Calculations on rock salt RbCl with PBE+D3(BJ) yield a computed bandgap of 4.9 eV. In the lab, it shows a band gap of 8.2 eV (NaCl type). With HSEsol, we obtain for Ba2TiSnO6 (space group No. 38) (+1.6% [001] uniaxial strain) a computed bandgap of 3.7 eV. Calculations on CuAuZn2Ge2 (space group No. 160) (-2% [0001] uniaxial strain) with PBEsol yield a computed bandgap of 0.0 eV. With PBE, we obtain for YScAlN3 (space group No. 156) a computed bandgap of 0.4 eV. With HSE06, we obtain for SnGe2O6 (space group No. 5) (C2 chemical order, 33% hetero-pairs) a computed bandgap of 4.3 eV. With LAK, we obtain for KCNTe (space group No. 57) a computed bandgap of 3.2 eV. Calculations on ScBN2 (space group No. 38) with PBEsol yield a computed bandgap of 0.0 eV. With B3LYP, we obtain for GaAlNP (space group No. 156) (+3% [0001] uniaxial strain) a computed bandgap of 0.0 eV. Calculations on Sn3Ge5 (space group No. 156) (+2.25% [11-20] uniaxial strain) with PBEsol yield a computed bandgap of 0.0 eV. Calculations on Ta3W2Ru5 (space group No. 10) (biaxially strained by -1% in the (001) plane) with PBE yield a computed bandgap of 0.0 eV. Calculations on MoSeTe (space group No. 187) with rVV10 yield a computed bandgap of 0.5 eV. Calculations on a free-standing 2D crystal of Bi4S3Se3 with PBE0@PBE yield a computed bandgap of 2.1 eV. With HSEsol, we obtain for AlB2As3 (space group No. 38) a computed bandgap of 1.2 eV. Calculations on MgZnGaAl3O8 (space group No. 160) with PBE0@PBE yield a computed bandgap of 6.6 eV. With PBEsol, we obtain for GaAlInN3 (space group P3m1) a computed bandgap of 1.4 eV. Calculations on BP (space group No. 187) with HSE06@PBE yield a computed bandgap of 1.0 eV. In experiments on BP (zincblende, F-43m), the band gap is 2.1 eV (300 K).